We ran DFT-PBEsol on a (100)-oriented surface of C1 Mo1 V1 (I-4m2, #119) (film thickness 8.3 Å) and found that its work function is 4.4 eV. We ran DFT-PBE on AlB2N3 (Cmc21) (remark: doubtful: it includes the strain energy of another functional's geometry) and found that its energy relative to the composition-weighted average of AlN and BN in their P63mc forms is 154.6 meV/atom. When F6 Fe1 Li3 (P-31m, #162) is calculated with DFT (LDA), the a is 4.748 Å and the cell length c is 4.755 Å. We ran DFT-PBEsol on La8 Pb1 Sn5 (I-4, #82) and found that its calculated density is 6.994 g/cm³, its avg. NN distance rNN is 3.225 Å, its a is 9.678 Å, its cell length c is 9.694 Å, its average bond length from Pb to its 8 closest atoms is 3.373 Å and its average bond length from Sn to its 8 closest atoms is 3.352 Å. We ran SCAN on Ga(Al)× (site 3 of 4) in Al2 Ga1 N3 (P3m1, #156) (supercell size: 48 atoms, reference: pure elements) (remark: doubtful: it includes the strain energy of another functional's geometry) and found that its E_form is 2.1 eV. In the lab, CdTe (F-43m) shows an ionisation energy of 5.8 eV. We ran DFT (LDA) on a (10-10)-oriented surface of hexagonal CdTe (P6₃mc, #186) (film thickness 7.9 Å) and found that its ionization energy is 5.4 eV. When Li3 Na1 Se4 Ti1 (P-43m, #215) is calculated with DFT-PBE, the ε∞ (isotropic average) is 3.951, the isotropically averaged refractive index n(λ → ∞) is 1.988 and the birefringence Δn (ne − no) is 0.000. We ran DFT-PBEsol on the (100) surface of Au3CuSn4 (C2/m) (10.8 Å film) and found that its avg. NN distance rNN is 2.645 Å, its film thickness measured between the outermost atomic centers is 10.23 Å and its shortest nearest-neighbor distance is 2.571 Å. We ran DFT-PBE on a (110) film of SnO2 (about 7 Å thick, with Nb for the outermost Sn) and found that its avg. NN distance rNN is 1.948 Å, its thickness d from the bottommost to the topmost atom is 6.693 Å and its shortest interatomic distance between a substituted site and the remainder of the film is 1.847 Å. When a (110)-oriented surface of 3C-SiC (F-43m, #216) (H-terminated 4.6 Å slab) is calculated with DFT (LDA) (remark: doubtful: it includes the strain energy of another functional's geometry), the surface energy referenced to the bulk and molecular H₂ is -0.183 J/m². When Co2 Hf1 Si1 (P4/mmm, #123) is calculated with DFT-PBEsol, the atomic volume is 13 Å³ per atom. When C1 Si4 Sn1 (Cm, #8) is calculated with PET-OMat-S (machine-learned potential), the E_f is 0.4 eV/atom.